DFT results

Ru(0001) (clean surface), reaction [C4H9S]* + SiH2(NEt2)2 → NEt2* + [C4H9S]SiH2(NEt2) (SiH2(NEt2)2 = bis(diethylamino)silane) at a full inhibitor layer of butanethiol (bound by BuSH → C4H9S* + ½ H2; 5.7 per nm²), slab cell with a surface area of 1.57 nm²; optB88-vdW//r²SCAN+rVV10 (remark: not checked against measurements; from a constrained structure, not a true saddle); apparent barrier (transition state vs. separated reactants) 6.64 eV; ΔE‡ (from the adsorbed state) 7.45 eV
TiN(100) (clean surface), reaction [C8H17O3P]H* + MoCl5 → [C8H17O3P]MoCl4* + HCl at a full inhibitor layer of octylphosphonic acid (bound by OctPO3H2 → PC8H18O3* + ½ H2; 5.0 per nm²), less one molecule per cell,, slab cell with a surface area of 1.78 nm²; optB88-vdW//r²SCAN+rVV10 (remark: not checked against measurements; an unconfirmed saddle); apparent barrier (transition state vs. separated reactants) 0.12 eV
Cu(111) (clean surface), reaction Ru(dmpd)2 → Ru(dmpd)* + dmpd* (Ru(dmpd)2 = bis(2,4-dimethylpentadienyl)ruthenium) at a full inhibitor layer of butanethiol (bound by BuSH → C4H9S* + ½ H2; 6.1 per nm²), less one molecule per cell,, slab cell with a surface area of 1.48 nm²; rev-vdW-DF2//r²SCAN+rVV10 (remark: not checked against measurements; a surface atom is drawn up, over an unknown barrier; from a constrained structure, not a true saddle; its electronic state is in doubt); apparent barrier (transition state vs. separated reactants) 4.55 eV; ΔE‡ (from the adsorbed state) 5.08 eV; TS energy on the inhibited surface relative to that on the uninhibited surface, each at its best site 3.65 eV
bare W(110), reaction [C6H5N]H* + MoO2(acac)2 → [C6H5N]MoO2(acac)* + Hacac (MoO2(acac)2 = bis(acetylacetonato)dioxomolybdenum) at a full inhibitor layer of aniline (bound by aniline → C6H6N* + ½ H2; 2.7 per nm²), 1.48 nm² cell; rev-vdW-DF2//r²SCAN+rVV10 (remark: not checked against measurements; from a constrained structure, not a true saddle); apparent barrier (transition state vs. separated reactants) -0.69 eV; ΔE‡ (from the adsorbed state) 1.59 eV
amorphous HfO2 with 6.7 OH per nm², reaction O-H* + Y(MeCp)3 → O-Y(MeCp)2* + MeCpH (Y(MeCp)3 = tris(methylcyclopentadienyl)yttrium) at a full inhibitor layer of (dimethylamino)trimethylsilane (bound by SiMe3(NMe2) + H* → SiC3H9* + C2H7N; 2.5 per nm²), 1.19 nm² cell; optB88-vdW//r²SCAN+rVV10 (remark: not checked against measurements; a surface atom is drawn up, over an unknown barrier; an unconfirmed saddle; one patch of a glass that a learned potential made); apparent barrier (transition state vs. separated reactants) 1.18 eV; ΔE‡ (from the adsorbed state) 2.39 eV; TS energy on the inhibited surface relative to that on the uninhibited surface, each at its best site 2.32 eV
amorphous SiO$_2$ with 4.1 OH per 100 Å² of surface, reaction [C6H5O]* + MoCl5 → Cl* + [C6H5O]MoCl4 at a full inhibitor layer of phenol (bound by phenol + OH* → C6H5O* + H2O; 4.1 per nm²), slab cell with a surface area of 1.45 nm²; HSE06-D3(BJ)//r²SCAN+rVV10 (remark: not checked against measurements; one patch of a glass that a learned potential made; the slab has a lower form); apparent barrier (transition state vs. separated reactants) 2.08 eV; ΔE‡ (from the adsorbed state) 2.86 eV; reaction energy from the separated reactants to the adsorbed products 0.10 eV; reaction energy from the separated reactants to the separated products 0.71 eV
Mo(110) (clean surface), reaction CoCp2 → C10H9Co* + H* (by C-H scission; CoCp2 = bis(cyclopentadienyl)cobalt), slab cell with a surface area of 1.12 nm²; rev-vdW-DF2//r²SCAN+rVV10 (remark: r2SCAN+rVV10 missed its lab check on barriers; crowded by its periodic images); apparent barrier (transition state vs. separated reactants) -3.82 eV